Calculated properties

At the LAK on r²SCAN geometries level, an O atom (bonded to 2 In and 1 Ga; 3.59 Å from the defect) at an O vacancy (charge 0; the missing O was bonded to 2 In and 1 Ga; nearest metals Ga at 1.5 Å, In at 1.7 Å, In at 2.7 Å, Ga at 3.1 Å and Ga at 3.2 Å) in amorphous InGaO_x (In/Ga = 1/1) (remark: such values missed their lab check; a learned potential made the glass) shows a ¹⁷O quadrupole coupling C_Q (eQV_zz/h) of 4.13 MHz.
At the LAK on r²SCAN geometries level, an O atom (bonded to 1 In and 2 Zn; 2.74 Å from the defect) at interstitial H (charge -1; as H on metal; nearest metals Ga at 1.6 Å, Zn at 1.7 Å, In at 3.3 Å, Ga at 3.4 Å and In at 3.4 Å) in low-density amorphous InGaZnO₄ (5.24 g/cm³) (remark: such values missed their lab check; a learned potential made the glass; usually not the lowest form at this charge) shows a ¹⁷O quadrupole coupling C_Q (eQV_zz/h) of 4.70 MHz.
At the LAK on r²SCAN geometries level, an O atom (bonded to 4 In and 1 Zn; to 3 In and 1 Zn without the defect; 2.90 Å from the defect) at an O vacancy holding one H (charge -1; as H on metal; the missing O was bonded to 3 In and 1 Zn; nearest metals Zn at 1.8 Å, In at 1.8 Å, In at 2.2 Å, Zn at 2.9 Å and In at 3.2 Å) in amorphous InZnO_x (In/Zn = 2/1) (remark: such values missed their lab check; a learned potential made the glass; it may ionize in a larger cell; metals trap two of the electrons, and in HSE06 such forms are almost never as stable as charge +1) shows a ¹⁷O quadrupole coupling C_Q (eQV_zz/h) of -1.85 MHz.
At the r2SCAN level, an O atom (bonded to 4 In; 2.78 Å from the defect) (the lower in coupling of 2 such) at interstitial H (charge -1; as H on metal; nearest metals In at 1.8 Å, In at 2.3 Å, In at 2.5 Å, In at 2.5 Å and In at 3.2 Å) in In₂O₃ in the amorphous state (remark: such values missed their lab check; a learned potential made the glass; usually not the lowest form at this charge) shows a ¹⁷O quadrupole coupling C_Q (eQV_zz/h) of 2.66 MHz and an asymmetry parameter of the nuclear quadrupole interaction of 0.87.
At the r2SCAN level, an O atom (bonded to 2 In and 1 Ga; 3.62 Å from the defect) at interstitial H (charge -1; as a hydroxyl; nearest metals Zn at 2.3 Å, Zn at 2.4 Å, Ga at 2.5 Å, Ga at 2.6 Å and In at 2.6 Å) in amorphous 3:1:1 indium-gallium-zinc oxide (remark: such values missed their lab check; a learned potential made the glass; it may ionize in a larger cell; metals trap two of the electrons, and in HSE06 such forms are almost never as stable as charge +1) shows a ¹⁷O quadrupole coupling C_Q (eQV_zz/h) of 4.00 MHz and an asymmetry parameter of the nuclear quadrupole interaction of 0.50.
According to r2SCAN, an O atom (bonded to 1 In, 1 Ga and 1 Zn; 2.91 Å from the defect) at interstitial H (charge -1; as H on metal; nearest metals Ga at 1.6 Å, Zn at 2.0 Å, Zn at 2.1 Å, Zn at 3.2 Å and Zn at 3.3 Å) in amorphous 1:3:6 indium-gallium-zinc oxide (remark: such values missed their lab check; a learned potential made the glass; usually not the lowest form at this charge) has a ¹⁷O quadrupole coupling C_Q (eQV_zz/h) of 6.38 MHz and an asymmetry parameter of the nuclear quadrupole interaction of 0.47.
At the r²SCAN with semicore states level, an O atom (bonded to 4 In at 2.09 to 2.63 Å) in amorphous In-Ga-Zn oxide (In:Ga:Zn = 2:1:2) (defect-free, quenched sample 3) (remark: such values missed their lab check; a learned potential made the glass) shows a ¹⁷O quadrupole coupling C_Q (eQV_zz/h) of -2.10 MHz.
According to r2SCAN, an O atom (bonded to 1 In and 3 Zn; 3.78 Å from the defect) at an O vacancy (charge 0; the missing O was bonded to 2 In and 1 Ga; nearest metals In at 1.7 Å, In at 2.3 Å, Ga at 2.4 Å, Ga at 3.1 Å and Zn at 3.5 Å) in amorphous 3:1:2 indium-gallium-zinc oxide (remark: such values missed their lab check; a learned potential made the glass; it may ionize in a larger cell) has a ¹⁷O quadrupole coupling C_Q (eQV_zz/h) of 3.03 MHz and an asymmetry parameter of the nuclear quadrupole interaction of 0.42.
At the HSE06 on r²SCAN geometries level, an O atom (bonded to 3 In and 1 Zn; 3.13 Å from the defect) at an O vacancy holding two H (charge 0; as two H on metals; the missing O was bonded to 4 In; nearest metals In at 2.1 Å, In at 2.2 Å, In at 2.2 Å, In at 2.3 Å and Zn at 3.5 Å) in amorphous InZnO_x (In/Zn = 1/1) (remark: such values missed their lab check; a learned potential made the glass) shows a ¹⁷O quadrupole coupling C_Q (eQV_zz/h) of -4.08 MHz.
According to LAK on r²SCAN geometries, an O atom (bonded to 1 In, 1 Ga and 1 Zn; 2.52 Å from the defect) at an O vacancy holding two H (charge 0; as two H on metals; the missing O was bonded to 3 Ga; nearest metals Ga at 1.8 Å, Ga at 2.0 Å, Ga at 2.4 Å, Ga at 2.8 Å and Zn at 3.2 Å) in amorphous 1:4:1 indium-gallium-zinc oxide (remark: such values missed their lab check; a learned potential made the glass) has a ¹⁷O quadrupole coupling C_Q (eQV_zz/h) of 4.90 MHz.
According to HSE06 on r²SCAN geometries, an O atom (bonded to 2 In and 2 Zn; to 3 In without the defect; 3.58 Å from the defect) at interstitial H (charge +1; as a hydroxyl; nearest metals Zn at 2.2 Å, Zn at 2.3 Å, In at 2.7 Å, In at 2.7 Å and In at 2.8 Å) in amorphous 4:1:1 indium-gallium-zinc oxide (remark: such values missed their lab check; a learned potential made the glass; includes a lasting rearrangement of the glass; the sign means little, as η is near 1) has a ¹⁷O quadrupole coupling C_Q (eQV_zz/h) of -3.60 MHz.
According to HSE06 on r²SCAN geometries, an O atom (bonded to 3 In and 1 Ga at 2.06 to 2.13 Å) in amorphous InGaO_x (In/Ga = 2/1) (defect-free, quenched sample 2) (remark: such values missed their lab check; a learned potential made the glass) has a ¹⁷O quadrupole coupling C_Q (eQV_zz/h) of 1.31 MHz.
According to LAK on r²SCAN geometries, an O atom (bonded to 2 In and 1 Zn; 3.04 Å from the defect) at an O vacancy holding two H (charge +2; as one H on metal and a hydroxyl; the missing O was bonded to 2 Ga and 1 Zn; nearest metals Ga at 1.8 Å, Ga at 1.9 Å, Zn at 2.1 Å, Ga at 2.5 Å and Ga at 3.7 Å) in amorphous 2:1:1 indium-gallium-zinc oxide (remark: such values missed their lab check; a learned potential made the glass) has a ¹⁷O quadrupole coupling C_Q (eQV_zz/h) of 5.24 MHz.
According to r2SCAN, an O atom (bonded to 1 In, 1 Ga and 2 Zn; 3.08 Å from the defect) at interstitial H (charge -1; as a hydroxyl; nearest metals Zn at 2.3 Å, Ga at 2.4 Å, Ga at 2.4 Å, In at 2.8 Å and In at 3.2 Å) in amorphous 1:3:2 indium-gallium-zinc oxide (remark: such values missed their lab check; a learned potential made the glass; metals trap two of the electrons, and in HSE06 such forms are almost never as stable as charge +1; includes a lasting rearrangement of the glass) has a ¹⁷O quadrupole coupling C_Q (eQV_zz/h) of 3.29 MHz and an asymmetry parameter of the nuclear quadrupole interaction of 0.51.
At the LAK on r²SCAN geometries level, an O atom (bonded to 3 In and 1 Zn; 3.33 Å from the defect) at interstitial H (charge -1; as a hydroxyl; nearest metals Ga at 2.4 Å, Zn at 2.6 Å, Zn at 2.8 Å, In at 2.9 Å and Ga at 3.0 Å) in amorphous 4:2:3 indium-gallium-zinc oxide (remark: such values missed their lab check; a learned potential made the glass; metals trap two of the electrons, and in HSE06 such forms are almost never as stable as charge +1) shows a ¹⁷O quadrupole coupling C_Q (eQV_zz/h) of -1.89 MHz.
According to r2SCAN, an O atom (bonded to 2 Ga and 1 Zn at 1.80 to 1.99 Å) in amorphous In-Ga-Zn oxide (In:Ga:Zn = 2:2:1) (defect-free, quenched sample 4) (remark: such values missed their lab check; a learned potential made the glass) has a ¹⁷O quadrupole coupling C_Q (eQV_zz/h) of 4.81 MHz and an asymmetry parameter of the nuclear quadrupole interaction of 0.77.